Within r²SCAN, S on the P site (3-fold site) in rhodium nickel phosphide (RhNiP) (P31m, trigonal) (1 of 9 replaced) is found to have a lattice constant a of 5.949 Å, a lattice constant c of 3.501 Å, a mean distance from the doped site to its 3 nearest neighbours of 2.160 Å and a change in volume per atom of 0.756 %.
Within r²SCAN+D3(BJ), Al on the Se site (site 2 of 2) in gamma-indium monoselenide (R3m, rhombohedral) (1 of 14 replaced) is found to have a lattice constant a of 4.039 Å, a lattice constant c of 24.38 Å, a mean distance from the doped site to its 3 nearest neighbours of 2.830 Å and a change in volume per atom of -3.176 %.
N on the C site (site 3 of 5) in Si<sub>6</sub>C<sub>5</sub>Ge (Pm, monoclinic) (1 of 10 replaced) was studied in r²SCAN, where its lattice constant a equals 5.615 Å, its lattice constant b equals 3.153 Å, its lattice constant c equals 7.899 Å, its mean distance from the doped site to its 4 nearest neighbours equals 1.958 Å and its change in volume per atom equals -0.712 %.
Ru substituting for V in YVO4 (I41/amd) (1 in 6) was studied in r²SCAN, where its lattice constant a equals 7.141 Å, its lattice constant c equals 6.337 Å, its mean distance from the doped site to its 4 nearest neighbours equals 1.812 Å and its change in volume per atom equals 0.955 %.
Within r²SCAN, Ta<sub>2</sub>V<sub>2</sub>GeSi (P4mm, tetragonal) is found to have a lattice constant a of 3.558 Å and a lattice constant c of 7.027 Å.
Within GGA-PBEsol, Fe on the Pd site in Pd-Ag-Zn compound PdAgZn<sub>2</sub> (P4/mmm, tetragonal) (1 of 8 replaced) is found to have a lattice constant a of 2.844 Å, a lattice constant c of 7.117 Å, a mean distance from the doped site to its 12 nearest neighbours of 2.656 Å and a change in volume per atom of -0.379 %.
SrRhPF (P4/nmm, tetragonal) was studied in r²SCAN, where its lattice constant a equals 4.044 Å and its lattice constant c equals 8.581 Å.
Bi<sub>2</sub>OS<sub>2</sub> (Cmc2<sub>1</sub>, orthorhombic) was studied in r²SCAN, where its lattice constant a equals 3.924 Å, its lattice constant b equals 15.40 Å and its lattice constant c equals 7.520 Å.
Nb on the Ta site (next to 6 Se) in Ta<sub>2</sub>W<sub>2</sub>Se<sub>7</sub>Te (Pm, monoclinic) (dopant: Nb, 25%) was studied in r²SCAN+D3(BJ), where its lattice constant a equals 5.906 Å, its lattice constant b equals 3.409 Å, its lattice constant c equals 13.05 Å, its mean distance from the doped site to its 6 nearest neighbours equals 2.586 Å and its change in volume per atom equals -0.039 %.
Within HSE, Cl on the F site (site 1 of 3) in copper zinc fluoride (CuZnF<sub>5</sub>) (C2/c, monoclinic) (1 of 20 replaced) (remark: not the ground state) is found to have a lattice constant a of 8.419 Å, a lattice constant b of 6.210 Å, a lattice constant c of 7.615 Å, a mean distance from the doped site to its 3 nearest neighbours of 2.378 Å and a change in volume per atom of 5.424 %.
Sn on the In site in Mg-Pt-In-Al compound Mg<sub>4</sub>Pt<sub>2</sub>InAl (P-6m2, hexagonal) (1 of 4 replaced) was studied in r²SCAN, where its lattice constant a equals 4.497 Å, its lattice constant c equals 8.542 Å, its mean distance from the doped site to its 3 nearest neighbours equals 2.571 Å and its change in volume per atom equals -0.057 %.
Fe on the Mo site in dimolybdenum carbide (P-31m, trigonal) (1 of 18 replaced) was studied in r²SCAN, where its lattice constant a equals 5.199 Å, its lattice constant c equals 4.744 Å, its mean distance from the doped site to its 3 nearest neighbours equals 2.044 Å and its change in volume per atom equals -0.780 %.